Task: estimate the DFT (LDA) result for an Y_{Ga}^{0} center (site 3 of 3) in orthorhombic Y4Ga3Al (space group Pmm2) (32-atom cell).
Answer: electronic density of states near the Fermi level (within about 0.4 eV) 0.887 states/eV per atom

Q: What does DFT (PBEsol) give for an O_{i}^{0} center in monoclinic PdAu (space group C2/m) (36-atom cell)?
A: The electronic density of states near the Fermi level (within about 0.4 eV) is 0.808 states/eV per atom.

Task: estimate the DFT (LDA) result for a H_{i}^{0} center in orthorhombic YB (space group Cmcm) (36-atom cell).
Answer: electronic density of states near the Fermi level (within about 0.4 eV) 0.661 states/eV per atom

Q: What does r2SCAN+SOC give for Ba substituting for Ca (next to 1 Ca, 12 Pt and 3 Sr) in SrCa3Pt8 (space group Cm) (1 in 9)?
A: The electronic density of states near the Fermi level (within about 0.4 eV) is 0.527 states/eV per atom.

Q: What does r2SCAN+rVV10 give for a W_{Ti}^{0} center (site 2 of 4) in monoclinic WTi8CrC10 (space group C2/m) (40-atom cell)?
A: The electronic density of states near the Fermi level (within about 0.4 eV) is 0.248 states/eV per atom, the spin polarization P close to the Fermi level is 2.91 %, the total magnetic moment per cell is 4.564 μB and the largest single-site spin moment (m_max) is 2.141 μB.

Task: estimate the LDA+SOC result for a Tl_{Al} center in tetragonal Sc2AlSi2 (space group P4/mbm) (1 in 6).
Answer: electronic density of states near the Fermi level (within about 0.4 eV) 0.380 states/eV per atom

Task: estimate the DFT (r2SCAN) result for a Zr_{Al}^{0} center (site 1 of 8) in tetragonal Zr3NbAl12 (space group P4mm) (64-atom cell).
Answer: electronic density of states near the Fermi level (within about 0.4 eV) 0.304 states/eV per atom

Q: What does AM05 give for a Ge_{Sn} center in cubic Ba4LaSn3O12 (space group Im-3m) (1 in 6)?
A: The electronic density of states near the Fermi level (within about 0.4 eV) is 0.528 states/eV per atom.